Computed values

Compound, System, Theory, Remark, Result
amorphous oxide of Ga and Zn in the atomic ratio 1:2, "O atom (bonded to 3 Zn at 1.91 to 1.95 Å), defect-free, quenched sample 4", r2SCAN, such values missed their lab check; a learned potential made the glass, quadrupole coupling C_Q of ¹⁷O 2.57 MHz; field-gradient asymmetry η 0.53
amorphous oxide of In and Ga in the atomic ratio 2:1, "O atom (bonded to 1 In and 2 Ga at 1.84 to 2.20 Å), defect-free, quenched sample 6", HSE06 on r²SCAN geometries, such values missed their lab check; a learned potential made the glass, quadrupole coupling C_Q of ¹⁷O 5.74 MHz
"In-Ga-Zn oxide (amorphous, 2:1:2 metal atomic ratio)", "O atom (bonded to 3 In and 1 Ga; 2.70 Å from the defect) at interstitial H (charge -1; as H on metal; nearest metals In at 1.8 Å, In at 2.2 Å, Ga at 2.7 Å, Zn at 2.8 Å and Ga at 2.9 Å)", HSE06 on r²SCAN geometries, such values missed their lab check; a learned potential made the glass; usually not the lowest form at this charge, quadrupole coupling C_Q of ¹⁷O -2.89 MHz
amorphous oxide of Ga and Zn in the atomic ratio 2:1, "O atom (of a hydroxyl; neighbours Ga at 2.00 Å (which has 5 O), Ga at 2.14 Å (5 O), Zn at 2.15 Å (4 O); H at 0.976 Å; 0.98 Å from the defect) at interstitial H (charge -1; as a hydroxyl; nearest metals Ga at 2.5 Å, Zn at 2.6 Å, Ga at 2.7 Å, Zn at 2.7 Å and Zn at 2.9 Å)", r2SCAN, such values missed their lab check; a learned potential made the glass; metals trap two of the electrons; includes a lasting rearrangement of the glass, quadrupole coupling C_Q of ¹⁷O -5.75 MHz; field-gradient asymmetry η 0.46
"In-Ga-Zn oxide (amorphous, 1:3:6 metal atomic ratio)", "O atom (bonded to 3 Ga and 1 Zn; 2.49 Å from the defect) at an O vacancy with one H 3.7 Å away (charge -1; as H on metal; the missing O was bonded to 1 Ga and 3 Zn; the metals nearest to the vacant site are Ga at 1.3 Å, Ga at 1.7 Å, Zn at 2.3 Å, Zn at 3.3 Å and Zn at 3.4 Å)", LAK on r²SCAN geometries, "such values missed their lab check; a learned potential made the glass; metals trap two of the electrons, and in HSE06 such forms are almost never as stable as charge +1", quadrupole coupling C_Q of ¹⁷O 2.77 MHz
amorphous Ga-Zn oxide (Ga:Zn = 1:1), "O atom (bonded to 1 Ga and 2 Zn at 1.83 to 1.90 Å), defect-free, quenched sample 3", HSE06 on r²SCAN geometries, "such values missed their lab check; a learned potential made the glass; the sign means little, as η is near 1", quadrupole coupling C_Q of ¹⁷O 4.34 MHz
"In-Ga-Zn oxide (amorphous, 3:1:2 metal atomic ratio)", "O atom (bonded to 2 In, 1 Ga and 1 Zn; 3.56 Å from the defect) at an O vacancy (charge +2; the missing O was bonded to 4 In; nearest metals In at 2.3 Å, In at 2.4 Å, In at 2.5 Å, In at 2.6 Å and Ga at 3.5 Å)", HSE06 on r²SCAN geometries, such values missed their lab check; a learned potential made the glass, quadrupole coupling C_Q of ¹⁷O 2.94 MHz
amorphous oxide of In and Zn in the atomic ratio 1:3, "O atom (neighbours Zn at 1.90 Å (which has 3 O), Zn at 2.01 Å (4 O), Zn at 2.02 Å (4 O), Zn at 2.04 Å (4 O); 2.41 Å from the defect) at an O vacancy (charge +2; the missing O was bonded to 4 Zn; nearest metals Zn at 1.9 Å, Zn at 2.1 Å, Zn at 2.4 Å, Zn at 2.9 Å and Zn at 2.9 Å)", LAK on r²SCAN geometries, such values missed their lab check; a learned potential made the glass, quadrupole coupling C_Q of ¹⁷O -2.40 MHz; field-gradient asymmetry η 0.64
amorphous oxide of In and Zn in the atomic ratio 5:1, "O atom (bonded to 3 In and 1 Zn at 2.02 to 2.32 Å), defect-free, quenched sample 5", r2SCAN, such values missed their lab check; a learned potential made the glass, quadrupole coupling C_Q of ¹⁷O -1.77 MHz; field-gradient asymmetry η 0.63
melt-quenched amorphous InGaZnO4 (quench rate 3 K/ps), "O atom (bonded to 2 Ga and 2 Zn; 2.71 Å from the defect) at interstitial H (charge -1; as H on metal; nearest metals Zn at 1.6 Å, Ga at 1.7 Å, Zn at 3.0 Å, Ga at 3.2 Å and In at 3.3 Å)", LAK on r²SCAN geometries, "such values missed their lab check; a learned potential made the glass; usually not the lowest form at this charge; the sign means little, as η is near 1", quadrupole coupling C_Q of ¹⁷O -2.31 MHz
"In-Ga-Zn oxide (amorphous, 2:3:1 metal atomic ratio)", "O atom (bonded to 1 In and 3 Ga; 2.93 Å from the defect) at interstitial H (charge -1; as H on metal; nearest metals Ga at 1.7 Å, In at 2.2 Å, Ga at 2.8 Å, Zn at 2.9 Å and In at 3.0 Å)", HSE06 on r²SCAN geometries, such values missed their lab check; a learned potential made the glass; usually not the lowest form at this charge; includes a lasting rearrangement of the glass, quadrupole coupling C_Q of ¹⁷O -2.74 MHz
amorphous oxide of In and Zn in the atomic ratio 1:2, "O atom (bonded to 3 In and 2 Zn; 2.69 Å from the defect) at an O vacancy holding one H (charge +1; as H on metal; the missing O was bonded to 2 In and 2 Zn; nearest metals Zn at 1.9 Å, In at 2.0 Å, Zn at 2.3 Å, In at 2.4 Å and Zn at 3.3 Å)", LAK on r²SCAN geometries, such values missed their lab check; a learned potential made the glass, quadrupole coupling C_Q of ¹⁷O 2.08 MHz
amorphous In-Ga oxide (In:Ga = 3:1), "O atom (bonded to 2 In and 1 Ga; 2.87 Å from the defect) at interstitial H (charge +1; as a hydroxyl; nearest metals In at 2.4 Å, In at 2.6 Å, Ga at 2.8 Å, In at 2.8 Å and In at 3.0 Å)", r2SCAN, such values missed their lab check; a learned potential made the glass; includes a lasting rearrangement of the glass, quadrupole coupling C_Q of ¹⁷O -2.84 MHz; field-gradient asymmetry η 0.74
"In-Ga-Zn oxide (amorphous, 5:1:6 metal atomic ratio)", "O atom (bonded to 2 In and 2 Zn; 3.02 Å from the defect) at an O vacancy with one H 2.6 Å away (charge -1; as H on metal; the missing O was bonded to 2 In and 2 Zn; the metals nearest to the vacant site are In at 1.6 Å, In at 1.9 Å, Zn at 2.6 Å, Zn at 2.7 Å and Zn at 2.9 Å)", HSE06 on r²SCAN geometries, "such values missed their lab check; a learned potential made the glass; it may ionize in a larger cell; metals trap two of the electrons, and in HSE06 such forms are almost never as stable as charge +1", quadrupole coupling C_Q of ¹⁷O -2.21 MHz
"In-Ga-Zn oxide (amorphous, 2:1:3 metal atomic ratio)", "O atom (neighbours Ga at 1.84 Å (which has 4 O), In at 2.13 Å (5 O), In at 2.15 Å (5 O); 2.36 Å from the defect) at an O vacancy (charge 0; the missing O was bonded to 1 In, 1 Ga and 2 Zn; nearest metals Zn at 1.6 Å, Zn at 1.6 Å, In at 2.0 Å, Ga at 2.3 Å and Zn at 3.3 Å)", LAK on r²SCAN geometries, "such values missed their lab check; a learned potential made the glass; the sign means little, as η is near 1", quadrupole coupling C_Q of ¹⁷O -2.19 MHz; field-gradient asymmetry η 0.99
"In-Ga-Zn oxide (amorphous, 10:1:1 metal atomic ratio)", "O atom (bonded to 2 In and 1 Zn; to 3 In and 1 Zn without the defect; 2.74 Å from the defect) at an O vacancy (charge 0; the missing O was bonded to 4 In; nearest metals In at 1.4 Å, In at 2.1 Å, In at 2.2 Å, In at 2.5 Å and In at 3.8 Å)", HSE06 on r²SCAN geometries, such values missed their lab check; a learned potential made the glass; it may ionize in a larger cell, quadrupole coupling C_Q of ¹⁷O -3.56 MHz
amorphous oxide of In and Zn in the atomic ratio 2:1, "O atom (bonded to 4 In; 3.00 Å from the defect) at interstitial H (charge -1; as H on metal; nearest metals Zn at 2.0 Å, In at 2.0 Å, Zn at 2.0 Å, Zn at 2.3 Å and Zn at 3.1 Å)", r2SCAN, such values missed their lab check; a learned potential made the glass; it may ionize in a larger cell; usually not the lowest form at this charge, quadrupole coupling C_Q of ¹⁷O 2.00 MHz; field-gradient asymmetry η 0.72
amorphous oxide of In and Ga in the atomic ratio 1:2, "O atom (bonded to 1 In and 2 Ga at 1.85 to 2.16 Å) (the lower in coupling of 2 such), defect-free, quenched sample 6", r2SCAN, such values missed their lab check; a learned potential made the glass, quadrupole coupling C_Q of ¹⁷O 3.23 MHz; field-gradient asymmetry η 0.33
amorphous Ga2O3, "O atom (bonded to 3 Ga; 2.53 Å from the defect) at interstitial H (charge -1; as H on metal; nearest metals Ga at 1.6 Å, Ga at 1.8 Å, Ga at 2.8 Å, Ga at 2.9 Å and Ga at 3.0 Å)", HSE06 on r²SCAN geometries, such values missed their lab check; a learned potential made the glass; usually not the lowest form at this charge, quadrupole coupling C_Q of ¹⁷O 5.57 MHz
amorphous oxide of Ga and Zn in the atomic ratio 5:1, "O atom (bonded to 3 Ga; 3.18 Å from the defect) at interstitial H (charge -1; as a hydroxyl; nearest metals Ga at 2.2 Å, Zn at 2.5 Å, Ga at 2.5 Å, Ga at 2.7 Å and Ga at 3.1 Å)", r2SCAN, such values missed their lab check; a learned potential made the glass; metals trap two of the electrons; includes a lasting rearrangement of the glass, quadrupole coupling C_Q of ¹⁷O 5.47 MHz; field-gradient asymmetry η 0.25
amorphous Ga-Zn oxide (Ga:Zn = 1:5), "O atom (bonded to 1 Ga and 3 Zn; to 3 Zn without the defect; 2.90 Å from the defect) at interstitial H (charge -1; as H on metal; nearest metals Zn at 1.7 Å, Zn at 1.8 Å, Zn at 2.9 Å, Zn at 3.0 Å and Ga at 3.1 Å)", r2SCAN, such values missed their lab check; a learned potential made the glass; usually not the lowest form at this charge, quadrupole coupling C_Q of ¹⁷O -1.69 MHz; field-gradient asymmetry η 0.57
"In-Ga-Zn oxide (amorphous, 1:4:1 metal atomic ratio)", "O atom (bonded to 3 Ga at 1.82 to 1.94 Å), defect-free, quenched sample 5", HSE06 on r²SCAN geometries, such values missed their lab check; a learned potential made the glass, quadrupole coupling C_Q of ¹⁷O 6.92 MHz
amorphous oxide of In and Ga in the atomic ratio 1:5, "O atom (of a hydroxyl; neighbours Ga at 2.02 Å (which has 5 O), In at 2.11 Å (5 O); H at 0.979 Å; 0.98 Å from the defect) at interstitial H (charge -1; as a hydroxyl; nearest metals Ga at 2.4 Å, Ga at 2.5 Å, In at 2.6 Å, Ga at 3.0 Å and Ga at 3.1 Å)", r2SCAN, "such values missed their lab check; a learned potential made the glass; metals trap two of the electrons, and in HSE06 such forms are almost never as stable as charge +1", quadrupole coupling C_Q of ¹⁷O 6.43 MHz; field-gradient asymmetry η 0.60
"In-Ga-Zn oxide (amorphous, 5:1:3 metal atomic ratio)", "O atom (bonded to 2 In and 1 Zn at 2.00 to 2.20 Å), defect-free, quenched sample 6", HSE06 on r²SCAN geometries, such values missed their lab check; a learned potential made the glass, quadrupole coupling C_Q of ¹⁷O 3.21 MHz
amorphous oxide of In and Zn in the atomic ratio 1:5, "O atom (bonded to 1 In and 4 Zn; 2.50 Å from the defect) at an O vacancy holding one H (charge -1; as H on metal; the missing O was bonded to 4 Zn; nearest metals Zn at 1.7 Å, Zn at 1.8 Å, Zn at 1.9 Å, Zn at 2.1 Å and Zn at 3.2 Å)", HSE06 on r²SCAN geometries, "such values missed their lab check; a learned potential made the glass; it may ionize in a larger cell; metals trap two of the electrons, and in HSE06 such forms are almost never as stable as charge +1", quadrupole coupling C_Q of ¹⁷O -1.87 MHz
"In-Ga-Zn oxide (amorphous, 3:1:1 metal atomic ratio)", "O atom (bonded to 2 In and 2 Ga; to 2 In and 1 Ga without the defect; 3.46 Å from the defect) at interstitial H (charge -1; as a hydroxyl; nearest metals Ga at 2.5 Å, In at 2.7 Å, Ga at 2.7 Å, In at 2.9 Å and Ga at 3.1 Å)", LAK on r²SCAN geometries, "such values missed their lab check; a learned potential made the glass; it may ionize in a larger cell; metals trap two of the electrons, and in HSE06 such forms are almost never as stable as charge +1; includes a lasting rearrangement of the glass", quadrupole coupling C_Q of ¹⁷O 3.56 MHz
amorphous In-Ga-Zn oxide (In:Ga:Zn = 3:2:1), "O atom (bonded to 3 In and 1 Ga; 2.90 Å from the defect) at interstitial H (charge +1; as a hydroxyl; nearest metals Ga at 2.5 Å, In at 2.6 Å, Ga at 2.6 Å, In at 2.7 Å and In at 2.8 Å)", HSE06 on r²SCAN geometries, such values missed their lab check; a learned potential made the glass, quadrupole coupling C_Q of ¹⁷O -1.30 MHz
amorphous In2O3, "O atom (neighbours In at 2.08 Å (which has 5 O), In at 2.20 Å (6 O), In at 2.29 Å (5 O), In at 2.45 Å (6 O); 2.32 Å from the defect) at an O vacancy (charge +2; the missing O was bonded to 4 In; nearest metals In at 2.5 Å, In at 2.5 Å, In at 2.5 Å, In at 2.7 Å and In at 3.5 Å)", r2SCAN, such values missed their lab check; a learned potential made the glass, quadrupole coupling C_Q of ¹⁷O 3.95 MHz; field-gradient asymmetry η 0.28
"In-Ga-Zn oxide (amorphous, 1:1:4 metal atomic ratio)", "O atom (bonded to 1 In, 1 Ga and 1 Zn; 3.91 Å from the defect) at interstitial H (charge -1; as a hydroxyl; nearest metals Zn at 2.5 Å, In at 2.6 Å, Zn at 2.9 Å, In at 2.9 Å and Zn at 3.4 Å)", HSE06 on r²SCAN geometries, "such values missed their lab check; a learned potential made the glass; metals trap two of the electrons, and in HSE06 such forms are almost never as stable as charge +1; includes a lasting rearrangement of the glass", quadrupole coupling C_Q of ¹⁷O 5.31 MHz
amorphous oxide of In and Zn in the atomic ratio 1:1, "O atom (bonded to 2 In and 1 Zn; 3.52 Å from the defect) at an O vacancy holding one H (charge +1; as H on metal; the missing O was bonded to 3 In; nearest metals In at 1.9 Å, In at 2.3 Å, In at 2.6 Å, Zn at 3.3 Å and Zn at 3.3 Å)", r2SCAN, such values missed their lab check; a learned potential made the glass; includes a lasting rearrangement of the glass, quadrupole coupling C_Q of ¹⁷O 5.28 MHz; field-gradient asymmetry η 0.33